First-principles data

Task: estimate the transition-state theory on rev-vdW-DF2//r2SCAN+rVV10 result for the reaction AsH3(g) → AsH2* + H* (dissociative adsorption) at the two atoms of one dimer (bare Ge and bare Ge) on clean Si(001)-2×1 (2.36 nm² cell) (remark: r2SCAN+rVV10 missed its lab check on barriers).
Answer: log10 of the rate of crossing the barrier in s⁻¹ (from the gas at 1 Torr, per free site, 400 °C) 2.0, log10 of the rate of crossing the barrier in s⁻¹ (from the gas at 1 Torr, per free site, 600 °C) 2.1, log10 of the rate of crossing the barrier in s⁻¹ (from the gas at 1 Torr, per free site, 800 °C) 2.3 and log10 of the rate of crossing the barrier in s⁻¹ (from the gas at 1 Torr, per free site, 1000 °C) 2.4

Task: estimate the transition-state theory on rev-vdW-DF2//r2SCAN+rVV10 result for the etch step (*Ge)2(*GeH)GeH + CF2(g) → (*Ge)(*GeH)GeH-CF2-*Ge (CF2 inserting into the Ge-Ge back bond) on hydrogen-passivated Ge(100)-2×1 surface with one hydrogen atom on each dimer atom (1.28 nm² cell) (remark: r2SCAN+rVV10 missed its lab check on barriers).
Answer: log10 of the rate of crossing the barrier in s⁻¹ (from the gas at 1 Torr, per free site, 25 °C) -3.1, log10 of the rate of crossing the barrier in s⁻¹ (from the gas at 1 Torr, per free site, 250 °C) -1.4, log10 of the rate of crossing the barrier in s⁻¹ (from the gas at 1 Torr, per free site, 600 °C) -0.3, log10 of the rate constant of crossing the barrier in s⁻¹ (from the adsorbed state, 25 °C) 5.1 and log10 of the rate constant of crossing the barrier in s⁻¹ (from the adsorbed state, 250 °C) 7.6

Task: estimate the transition-state theory on RPBE//r2SCAN+rVV10 result for the etch step (*O)3Si(OH) + HCl(g) → (*O)2SiCl(OH) + *OH (HCl breaking the Si-O back bond) on SiO₂ (amorphous) with 2.1 × 10¹⁴ OSiMe3/cm² and 2.1 × 10¹⁴ OH/cm² (at the Si that starts bonded to O at 1.61, O at 1.61, O at 1.62 and O at 1.65 Å, whose 1.65 Å bond breaks, 1.45 nm² cell) (remark: r2SCAN+rVV10 missed its lab check on barriers; one patch of a glass that a learned potential made; one site of one small amorphous model; the reference surface relaxed to a lower form).
Answer: log10 of the rate of crossing the barrier in s⁻¹ (from the gas at 1 Torr, per free site, 25 °C) -39.1, log10 of the rate of crossing the barrier in s⁻¹ (from the gas at 1 Torr, per free site, 250 °C) -21.4 and log10 of the rate of crossing the barrier in s⁻¹ (from the gas at 1 Torr, per free site, 600 °C) -11.9

Task: estimate the transition-state theory on RPBE//r2SCAN+rVV10 result for the reaction Si-H* + ZrCl4 → Si-ZrCl3* + HCl (ligand exchange on a hydrogen-ended surface) on Si(111) slab whose topmost Si atoms each carry one H (1.15 nm² cell) (remark: not checked against measurements).
Answer: log10 of the rate of crossing the barrier in s⁻¹ (from the gas at 1 Torr, per free site, 100 °C) -33.0, log10 of the rate of crossing the barrier in s⁻¹ (from the gas at 1 Torr, per free site, 200 °C) -25.7, log10 of the rate of crossing the barrier in s⁻¹ (from the gas at 1 Torr, per free site, 300 °C) -20.9 and log10 of the rate of crossing the barrier in s⁻¹ (from the gas at 1 Torr, per free site, 400 °C) -17.5